Calculated properties

Formula, Symmetry, Method, Result
TaTi2O2N(0 1 0) slab, Amm2, r²SCAN, surface energy 2.05 J/m2
Al2CaO4, P21/m, r²SCAN, STH binding energy 0.69 eV; self-trapped hole level depth 2.29 eV
SnHoGe(0 4 1) slab, Cmcm, r²SCAN, surface energy 0.82 J/m2
SnMoTa2, P4/nmm, r²SCAN, volume per atom 19.0 A^3/atom
Ga4Mg7PbAg4Se16, P-4, HSEsol, ΔEf -0.90 eV atom⁻¹
AlCaGeN3, Cc, r²SCAN, volume per atom 12.5 A^3/atom
TiAc2O5, Pnma, r²SCAN, ΔEf -3.60 eV atom⁻¹
Sn2ZnHgP4, I-4, HSE06, magnetic moment per atom 0.00 μ_B/atom